Simulation summary

InAlS3 (Cmc21), at 300 K by r²SCAN+rVV10 -> median speed (heat carriers along the best direction) 2.1 km/s, median lifetime (heat carriers along the best direction) 6.6 ps
Ga$_{2}$SrBa$_{2}$As$_{4}$ (C2/m, No. 12), evaluated at temperature T = 600 K by r²SCAN+rVV10 -> median speed (heat carriers along the best direction) 1.3 km/s, median lifetime (heat carriers along the best direction) 3.6 ps
CeLa$_{2}$Cs$_{2}$S$_{6}$ (C2/m, No. 12), evaluated at temperature T = 600 K by r²SCAN+rVV10 -> median speed (heat carriers along the worst direction) 1.2 km/s, median lifetime (heat carriers along the worst direction) 5.2 ps
ThOTe (P4/nmm, No. 129), evaluated at temperature T = 300 K by r²SCAN+rVV10 -> median speed (heat carriers along the best direction) 1.7 km/s, median lifetime (heat carriers along the best direction) 10 ps